ordered Mg0.5Cd0.5Te [R3m, #160], (11-20) surface plane, 13.9 Å thin film by r²SCAN+rVV10 → calculated direct gap Eg,dir 2.115 eV